First-principles data

formula, space group, case, functional, remark, result
ordered InSe0.5S0.5, #187, "(0001) biaxial strain, ε = +1%", r2SCAN+D3(BJ), -, volume 28 Å³/atom
beta-indium monoselenide, -, initial symmetry P63/mmc, vdW-DF3-opt2, -, elastic constant C33 35.30 GPa; elastic constant C44 8.24 GPa; Poisson's ratio (Hill average) 0.275
SnU, #221, -, PBEsol, -, density 11.88 g/cm³; mean distance to the nearest neighbour 3.187 Å; lattice constant a 3.681 Å; mean distance from the Sn site to its 8 nearest neighbours 3.187 Å
VHf2TiO8, #21, "(100) biaxial strain, ε = -1%", r2SCAN, "doubtful: the cells may be in different spin or electronic states, so their differences needn't come from the stated change", theoretical band gap 0.0 eV
Ag3BiSe4, I-42m, -, PBEsol, -, volume 27 Å³/atom
LiH3N3C3Se3Cl, #160, -, r2SCAN+D3(BJ), -, volume 18 Å³/atom
C2Cl4N3P, #63, P = 0.5 GPa, MS0, -, hole mass (harmonic mean over directions) 1.860 m_e
InAuSc, #189, -, SevenNet-0 (machine-learned potential), -, shear modulus (Hill average) 11.89 GPa; Young's modulus (Hill average) 34.06 GPa; elastic constant C11 105.9 GPa; elastic constant C12 81.77 GPa; elastic constant C13 76.10 GPa; elastic constant C33 86.50 GPa
Cu2GeSSe2, Cmc21, -, rVV10, doubtful: it includes the strain energy of another functional's geometry, formation energy -0.2 eV/atom
Pb2OPo, #129, -, PBEsol, without LO-TO splitting, highest zone-center phonon frequency 363 cm-1
Zn2Cd2S3Se, #160, -, HSE06, -, volume 23 Å³/atom
Zn3S2Te, #186, -, r2SCAN, -, formation energy -0.8 eV/atom